DFT results

We ran DFT (r2SCAN) on ZnGa₂Sn₂ [No. 127] and found that its optical reflectivity R at 450 nm is 84 %, its optical reflectivity R at 550 nm is 86 %, its optical reflectivity R at 633 nm is 87 % and its optical reflectivity R at 650 nm is 88 %. When Pb₂FeO₂BrCl [No. 8] is calculated with r2SCAN+U+rVV10, the formation energy from the elements is -1.4 eV/atom. When Zr₂NbSn [No. 123] is calculated with DFT (r2SCAN), the per-atom electron population of the occupied Zr(4d) states is 3.1, the barycentre of the filled part of the Zr 4d band referenced to the Fermi energy is -1.57 eV, the per-atom electron population of the occupied Nb(4d) states is 4.4, the barycentre of the filled part of the Nb 4d band referenced to the Fermi energy is -1.18 eV, the per-atom electron population of the occupied Sn(5s) states is 1.3 and the barycentre of the filled part of the Sn 5s band referenced to the Fermi energy is -8.04 eV. When Tl₂VBr₅Cl [No. 107] is calculated with r2SCAN+U+rVV10, the electron DOS mass mde is 2.5 m₀, the 300 K effective density of conduction-band states NC is 9.8e+19 per cm³, the energy of the next same-spin conduction band above the lowest conduction band is 0.03 eV, the mh is 1.3 m₀, the hole density-of-states effective mass is 2.3 m₀ and the NV (300 K) is 9e+19 per cm³. When BaCuPd₂F₈ [No. 2] is calculated with DFT (r2SCAN), the C44 is 17.9 GPa, the C55 is 24.1 GPa, the C66 is 37.7 GPa, the C14 is -4.6 GPa, the C15 is -21.5 GPa and the C16 is -12.1 GPa. When the Mössbauer signal from 119Sn nuclei in Zr₃Fe₈Sn [No. 160] is calculated with DFT (r2SCAN), the tin isomer shift referenced to SnO₂ or CaSnO₃ is 1.41 mm/s, the nuclear quadrupole splitting of Sn is 0.13 mm/s, the principal EFG component Vzz at the Sn site is -1.60 ×10²¹ V/m² and the quadrupole asymmetry parameter for tin is 0.00. We ran r2SCAN + spin-orbit coupling on Na₂CuAlAs₂ [No. 72] and found that its SOC-induced valence-band spin splitting is 0.00 meV, its valence-band spin-splitting coefficient α is 0.00 eV Å, its SOC-induced conduction-band spin splitting is 0.00 meV and its k-linear conduction-band spin-splitting coefficient is 0.00 eV Å. When NbCrCo [Amm2] is calculated with DFT (r2SCAN), the minimum Cr–Cr interatomic distance is 2.35 Å, the minimum Co–Co interatomic distance is 2.37 Å, the distance between the nearest chromium and cobalt atoms is 2.40 Å and the distance between the nearest niobium and cobalt atoms is 2.81 Å. We ran r2SCAN + spin-orbit coupling on CsCO₂N₆ [No. 14] and found that its SOC-induced valence-band spin splitting is 0.00 meV, its valence-band spin-splitting coefficient α is 0.00 eV Å, its SOC-induced conduction-band spin splitting is 0.00 meV and its k-linear conduction-band spin-splitting coefficient is 0.00 eV Å. We ran r2SCAN+rVV10 on C₁₀H₆F₄I₂N₂S [No. 2] and found that its electron effective mass at 10° from the normal to the ab plane is 2.6 m₀, its electron effective mass me* at 21° from a is 4.1 m₀ and its conduction-band effective mass at 22° from [11̄0] is 12 m₀. We ran DFT (r2SCAN) on Ta₅W₄Fe [No. 123] and found that its N(EF) with SOC is 0.57 per eV per atom and its binding energy per atom relative to free atoms (SOC included) is 7.34 eV/atom. When Tl₃TaSeS₃ [No. 160] is calculated with r2SCAN+rVV10, the Bader partial charge averaged over Tl sites is 0.60 e, the Bader partial charge averaged over Ta sites is 1.99 e, the Bader partial charge averaged over Se sites is -0.92 e and the Bader partial charge averaged over S sites is -0.96 e. When ordered Hf₀.₅Ti₀.₅V₂ [No. 216] is calculated with DFT (r2SCAN), the CIELAB lightness L* is 82, the CIE a* is 1, the b* value is 4 and the colour coordinate C* (CIELAB) is 4. When C₂₂H₈F₁₄N₂O₄ [No. 2] is calculated with r2SCAN+rVV10 shifted to the HSE06 gap, the static index of refraction (electronic only) is 1.76, the high-frequency dielectric constant is 3.11, the refractive index n (λ = 589 nm) is 1.87, the long-wavelength birefringence is 0.428, the birefringence (λ = 589 nm) is 0.617 and the Abbe coefficient is 5.8. When Na6RuF12 [P-1] is calculated with DFT (r2SCAN), the energy above hull (E_hull) is 56 meV/atom, the crystal binding energy relative to isolated atoms is 3.71 eV/atom and the calculated density is 3.00 g/cc. When PbInGaF6 [P312] is calculated with DFT (r2SCAN), the per-atom electron population of the occupied F(2p) states is 5.6 and the barycentre of the filled part of the F 2p band referenced to the valence band edge Ev is -3.81 eV.